Task: estimate the r2SCAN result for PdRhTe2 (P-3m1).
Answer: shear modulus μ 27 GPa and elastic modulus 75 GPa